Within HSE06, Rb2SiH2F4 [C2/m] is found to have a calculated band gap of 7.97 eV.
Within r2SCAN, Ti4IrN2 [Cmcm] is found to have a reflectance (450 nm) of 49 %, a reflectance (550 nm) of 53 %, a reflectance (633 nm) of 58 % and a reflectance (650 nm) of 58 %.
Within r²SCAN shifted to the HSE06 gap + spin-orbit coupling, monoclinic LuInI<sub>6</sub> [C2, no. 5] is found to have a refractive index at 589 nm (nearly perpendicular to the ab plane) of 2.34, a refractive index at 589 nm (at 3° from a) of 2.49 and a refractive index at 589 nm (along b) of 2.50.
monoclinic Ni<sub>8</sub>Rh<sub>2</sub>Ge [C2/m, no. 12] was studied in r2SCAN, where its mean Bader charge (Ni) equals 0.04 e, its mean Bader charge (Rh) equals -0.25 e and its mean Bader charge (Ge) equals 0.17 e.
Within r²SCAN+U, monoclinic Fe<sub>5</sub>Si<sub>3</sub>O<sub>12</sub> [Cc, no. 9] is found to have an elastic constant (C46) of -0.3 GPa.
Within r2SCAN, orthorhombic HfCrSi [Pnma, no. 62] is found to have a sizes of spin moments (with spin-orbit coupling, Cr) of 2.52 μB.
orthorhombic YFeAl<sub>2</sub> [Cmcm, no. 63] was studied in r2SCAN, where its energy of formation equals -0.33 eV per atom.
tetragonal NbPt<sub>3</sub>Al<sub>2</sub> [P4/mmm, no. 123] was studied in r2SCAN, where its mean Bader charge (Nb) equals 1.08 e, its mean Bader charge (Pt) equals -1.79 e and its mean Bader charge (Al) equals 2.14 e.